Calculated properties

Compound & Case & Method & Remark & Result \\
\hline
amorphous InGaZnO_x (In/Ga/Zn molar ratio 10/1/1) & O atom (bonded to 4 In; 3.03 Å from the defect) at interstitial H (charge +1; as a hydroxyl; nearest metals In at 2.6 Å, In at 2.6 Å, Zn at 2.7 Å, In at 2.8 Å and In at 3.3 Å) & r2SCAN meta-GGA & not checked against measurements; a learned potential made the glass; without the cell's charged background, about 0.2 eV higher per unit of positive charge; with the core hole its sign may differ & initial-state O 1s binding-energy shift (relative to its element's mean in the defect-free film) 0.04 eV; initial-state O 1s binding-energy shift (relative to the same atom without the defect) 0.03 eV \\
the aqueous cleavage of the Si-Si bond of SiH2(SiH3)-SiH3 (a cluster model of silicon) by HF2⁻ & no further explicit waters, etchant at 1 mol/L, an alternative to the lowest path found, direct path with no adduct & r2SCAN-D4/SMD//B3LYP-D4 & this method missed its lab check; with so few waters the barrier may be far off & Gibbs energy barrier at 25 °C (largest rise from the reactants or any minimum reached first) 76.3 kJ/mol \\